Calculated properties

At the PBE0-D3(BJ)//ωB97X-D3(BJ) level, the gas-phase dissociative electron attachment e⁻ + SnPhCl3 → SnPhCl2 + Cl⁻ (remark: not checked against measurements) shows a thermochemical threshold E<sub>th</sub>(0 K) of 0.17 eV.
According to ωB97M-V//ωB97X-D3(BJ), the gas-phase ion-pair formation e⁻ + InCpMe → InMe⁺ + Cp⁻ + e⁻ (remark: not checked against measurements) has a thermochemical threshold E<sub>th</sub>(0 K) of 6.77 eV.
According to r2SCAN-D4//ωB97X-D3(BJ), the gas-phase dissociative electron attachment e⁻ + SnMe3(OPh) → SnMe3 + OPh⁻ (remark: not checked against measurements) has a thermochemical threshold E<sub>th</sub>(0 K) of 0.60 eV.
At the PBE0-D3(BJ)//ωB97X-D3(BJ) level, electron-impact ion-pair formation from gas-phase PdOCl giving PdCl⁺ and O⁻ (remark: not checked against measurements) shows a thermochemical threshold E<sub>th</sub>(0 K) of 10.85 eV.
At the B2GP-PLYP-D3(BJ)//ωB97X-D3(BJ) level, electron-impact ion-pair formation from gas-phase Zn(SH)<sub>2</sub> yielding Zn(SH)⁺ and SH⁻ (remark: not checked against measurements) shows a thermochemical threshold E<sub>th</sub>(0 K) of 9.47 eV.
According to PBE0-D3(BJ)//ωB97X-D3(BJ), the electron-impact fragmentation of Co(CO)(NO)(N<sub>2</sub>) gas into the anion Co(CO)(NO)⁻ and the cation N<sub>2</sub>⁺ (remark: not checked against measurements) has a thermochemical threshold E<sub>th</sub>(0 K) of 14.85 eV.
According to CCSD(T)//ωB97X-D3(BJ), the gas-phase electron–GeHFCl<sub>2</sub> collision process yielding the GeHFCl⁺ fragment ion, a neutral Cl atom and 2 free electrons (remark: not checked against measurements) has a thermochemical threshold E<sub>th</sub>(0 K) of 12.56 eV.
According to B2GP-PLYP-D3(BJ)//ωB97X-D3(BJ), the gas-phase dissociative ionization e⁻ + WHCl5 → WCl5 + H⁺ + 2 e⁻ (remark: not checked against measurements) has a thermochemical threshold E<sub>th</sub>(0 K) of 14.90 eV.
According to ωB97M-V//ωB97X-D3(BJ), the gas-phase electron–NH<sub>2</sub> collision process yielding the NH⁺ fragment ion, a neutral H atom and 2 free electrons (remark: not checked against measurements; a ground state's spin is unsure) has a thermochemical threshold E<sub>th</sub>(0 K) of 17.40 eV.
According to B2GP-PLYP-D3(BJ)//ωB97X-D3(BJ), the gas-phase dissociative ionization e⁻ + guan → (CH3)2NC(N)NCH(CH3)2⁺ (rearranged) + iPr + 2 e⁻ (parent molecule: the neutral radical of the N,N'-diisopropyl-2-dimethylamidoguanidinato ligand) (remark: not checked against measurements) has a thermochemical threshold E<sub>th</sub>(0 K) of 7.93 eV.
At the B2GP-PLYP-D3(BJ)//ωB97X-D3(BJ) level, the gas-phase dissociative ionization e⁻ + CuCl(PMe3) → Cu(PMe3)⁺ + Cl + 2 e⁻ (remark: not checked against measurements) shows a thermochemical threshold E<sub>th</sub>(0 K) of 10.28 eV.
According to r2SCAN-D4//ωB97X-D3(BJ), the gas-phase dissociative electron attachment e⁻ + AlH2(nPr) → AlH(nPr)⁻ + H (remark: not checked against measurements) has a thermochemical threshold E<sub>th</sub>(0 K) of 2.55 eV.